Computed values

| compound | case | theory | remark | result |
|---|---|---|---|---|
| V_P-O complex near the interface of Al$_{2}$O$_{3}$ on In-terminated InP(001) | 2.0 Å into the InP from interface 1, the upper cation-terminated (001) face of InP against Al2O3 | HSE06 hybrid DFT | one site in one model; this method missed its lab check | isotropic In-115 hyperfine coupling constant of the atom with the largest spin density, charge state 0 3132.9 MHz |
| As vacancy complexed with H near the interface of coherently strained In$_{0.5}$Ga$_{0.5}$As on InP(001) | 0.8 Å into the In0.5Ga0.5As from interface 1 | HSE06 hybrid DFT | one site in one model; this method missed its lab check | isotropic In-115 hyperfine coupling constant of the atom with the largest spin density, charge state -1 3956.7 MHz |